At the HISS level, P on Si's site with added H near the interface of SiO2 on Si0.75Ge0.25(001) strained to Si (3.5 Å into the Si0.75Ge0.25 from interface 1) (remark: one site in one model; the passivant doesn't stay bonded at the defect; the same calculation in HSE06 missed its lab check) shows a (+2/0) charge transition level above the VBM of Si0.75Ge0.25 of 0.20 eV.

At the TASK level, an O vacancy with added N near the interface of HfO2/SiO2 on Si0.75Ge0.25(001) strained to Si (0.1 Å from SiO2/Si0.75Ge0.25 interface 1 on the upper (001) face of Si0.75Ge0.25, within the amorphous SiO2) (remark: one site in one model; the same calculation in HSE06 missed its lab check) shows a (0/-1) charge transition level above the VBM of Si0.75Ge0.25 of 0.08 eV.

According to r²SCAN, a Si vacancy near the interface of pseudomorphic Si on Si0.75Ge0.25(001) (7.4 Å into the Si from interface 1, at a site bonded to 4 Si) (remark: one site in one model; one charge is only metastable; the same calculation in HSE06 missed its lab check) has a (+2/+1) charge transition level above the VBM of Si0.75Ge0.25 of -0.24 eV, a (+1/0) charge transition level above the VBM of Si0.75Ge0.25 of -0.13 eV and a (-1/-2) charge transition level above the VBM of Si0.75Ge0.25 of 0.56 eV.